Simulation summary

* InAl₃NP₂As in Pm, no. 6: DFT (PBEsol) mean atomic volume 19.0 Å³ per atom
* GaNiCoTi in I4̄m2, no. 119, external pressure of 4 GPa: hybrid DFT (HSE06) near-Fermi-level density of states (DOS, window half-width ≈ 0.2 eV) 0.120 states/eV per atom